At the RPBE//rev-vdW-DF2 level, CH3C(CH)C(CH2)CH3 adsorbed on Ru(10-11) (remark: the same calculation in rev-vdW-DF2 missed its lab check) shows a formation energy relative to CH$_4$(g) and H$_2$(g) of 5.76 eV.
At the optB88-vdW//rev-vdW-DF2 level, Cp adsorbed on Mo(110) (remark: the same calculation in rev-vdW-DF2 missed its lab check) shows a formation energy relative to CH$_4$(g) and H$_2$(g) of 3.63 eV.
At the r2SCAN level, one added water molecule (whole or as two hydroxyls) in amorphous In-Ga-Zn oxide (In:Ga:Zn = 2:3:1) (at a site beside a void where it rests at charge 0 as two hydroxyls, with O bonded to In at 2.09 Å, In at 2.21 Å, and O bonded to Zn at 1.94 Å, In at 2.14 Å, Fermi level at the conduction band minimum, against water vapour) (remark: a learned potential made the glass; not checked against measurements, and a related check on crystals missed; without dispersion; one site in one model) shows a formation energy in charge state 0 of -0.99 eV.
At the rev-vdW-DF2 level, IrI₂ adsorbed on the Ir (111) facet (remark: this method missed its lab check) shows an E$_f$ [reference phases: Ir(s), HI(g), H$_2$(g)] of -2.25 eV.
According to RPBE//rev-vdW-DF2, CCCCC adsorbate on the silicon-terminated (112) face of tetragonal-phase MoSi$_2$ (remark: the same calculation in rev-vdW-DF2 missed its lab check; the surface itself rearranges) has a formation energy relative to CH$_4$(g) and H$_2$(g) of 10.09 eV.
According to RPBE//rev-vdW-DF2, AlClF adsorbed on Al/Rh-terminated RhAl(110) (remark: the same calculation in rev-vdW-DF2 missed its lab check) has an E$_f$ (vs. Al(s), HCl(g), HF(g), H$_2$(g)) of -3.52 eV.
At the optB88-vdW//rev-vdW-DF2 level, atomic Si adsorbed on Si-terminated IrSi(011) (axes b < a < c) (remark: the same calculation in rev-vdW-DF2 missed its lab check) shows a formation energy relative to SiH$_4$(g) and H$_2$(g) of -0.59 eV.
At the HSE06 (relaxed in HSE06) level, F on O's site in amorphous In-Ga-Zn oxide (In:Ga:Zn = 3:1:1) (at an O site originally bonded to Zn at 1.96 Å, Zn at 2.06 Å, In at 2.08 Å, Zn at 2.14 Å, Fermi level at the conduction band minimum, against ½F2 and ½O2) (remark: a learned potential made the glass; not checked against measurements; one site in one model; the ion has left its site, so it's more like an interstitial near a neutral vacancy) shows a formation energy in charge state -1 of 0.09 eV.
According to RPBE//rev-vdW-DF2, NH$_2$ adsorbed on O-precovered Rh(111) with 9.9 O atoms per nm² (cell cross-section 1.01 nm^2) (remark: the same calculation in rev-vdW-DF2 missed its lab check on clean surfaces; the layer rearranges into a higher form than its reference, and a lower one may exist; the search may have missed a lower arrangement of the layer) has a formation energy relative to NH$_3$(g) and H$_2$(g) of 0.92 eV and an adsorption energy difference from the bare surface (positive if weaker) of 0.84 eV.
According to r²SCAN+rVV10//rev-vdW-DF2, Ta(CH$_3$)$_3$Cl adsorbed on the (110) facet of Al$_3$Ta with Al as the terminating layer (remark: the same calculation in rev-vdW-DF2 missed its lab check) has an E$_f$ (vs. Ta(s), CH$_4$(g), HCl(g), H$_2$(g)) of 0.03 eV.
At the r²SCAN+rVV10//rev-vdW-DF2 level, cyclo[C(CH$_2$CH$_3$)(SiCl$_2$)CHCHCHCH]* on Ni/Si-terminated NiSi(111) (remark: the same calculation in rev-vdW-DF2 missed its lab check) shows a formation energy relative to CH$_4$(g), SiH$_4$(g), HCl(g) and H$_2$(g) of 3.82 eV.
According to RPBE//rev-vdW-DF2, Al(CH3CH(CH2)CH3)2Cp adsorbed on Al-terminated θ-CuAl2(001) (remark: the same calculation in rev-vdW-DF2 missed its lab check) has a formation energy relative to gas-phase Al(CH$_3$CH(CH$_2$)CH$_3$)2Cp of 0.50 eV and an E$_f$ [reference phases: Al(s), CH$_4$(g), H$_2$(g)] of 13.35 eV.